According to r²SCAN, Cu2NiPt (space group P4/mmm) has a volume of 12.2 Å³ per atom.